Calculated properties

[r2SCAN meta-GGA] InGaAs2 in Pna2_1, neutral Vac_Ga defect: change in total cell magnetization due to one vacancy = 0.00 μ_B
[r2SCAN meta-GGA] BaAgGe in P6_3/mmc, neutral Vac_Ba defect: change in total cell magnetization due to one vacancy = 5.19 μ_B
[r²SCAN+rVV10] Hf5Pt2Cu3In3Pb2 in Cm, neutral Vac_Cu defect: change in total cell magnetization due to one vacancy = 0.00 μ_B
[r2SCAN meta-GGA] Mn5Co6Si in Immm, neutral Vac_Co defect: change in total cell magnetization due to one vacancy = 2.57 μ_B
[r2SCAN meta-GGA] Sc3GeS2 in Immm, neutral S vacancy: change in total cell magnetization due to one vacancy = 0.00 μ_B
[r2SCAN meta-GGA] Co5Cu3Al7Si in R3m, neutral Vac_Co defect: change in total cell magnetization due to one vacancy = 1.86 μ_B
[r²SCAN+rVV10] CaCdSe2 in R-3m, neutral Vac_Se defect: change in total cell magnetization due to one vacancy = 0.00 μ_B
[r2SCAN meta-GGA] FeRh3 in Pm-3m, neutral Vac_Fe defect: change in total cell magnetization due to one vacancy = 4.19 μ_B
[r2SCAN meta-GGA] Cu2SiTe2Se in Cmc2_1, neutral Vac_Se defect: change in total cell magnetization due to one vacancy = 0.00 μ_B
[r2SCAN meta-GGA] Sr3Ag2As3 in Cmcm, neutral Ag vacancy: change in total cell magnetization due to one vacancy = 0.00 μ_B
[r2SCAN meta-GGA] Sr4CaSi2Sb in I4/mcm, neutral Vac_Ca defect: change in total cell magnetization due to one vacancy = -1.83 μ_B
[r²SCAN+U] Mg35Mn4GeO40 in Cm, neutral Mn vacancy: change in total cell magnetization due to one vacancy = 5 μ_B
[r²SCAN+rVV10] BiInSe3 in R3m, neutral Bi vacancy: change in total cell magnetization due to one vacancy = 0.00 μ_B
[r2SCAN meta-GGA] Ta3Ni5Sb5 in C2, neutral Ni vacancy: change in total cell magnetization due to one vacancy = 0.00 μ_B
[r2SCAN meta-GGA] HfPt5Si in P4/mmm, neutral Pt vacancy: change in total cell magnetization due to one vacancy = 0.00 μ_B
[HSE06+D3] InSiTe3 in P-31m, neutral Vac_Te defect: change in total cell magnetization due to one vacancy = 0.00 μ_B